DFT results

- ordered Zr0.5Ti1.5C in P-3m1, neutral missing zirconium atom, 36-atom simulation cell: r2SCAN average nearest-neighbor outward relaxation at the defect site 0.057 Å, displacement d_max of the most displaced host atom 0.083 Å
- Al3 Au1 Zr2 in R-3m, neutral missing gold atom, 48-atom simulation cell: PBEsol electronic DOS in a window of about ±0.4 eV centered on the Fermi energy 0.776 states/eV per atom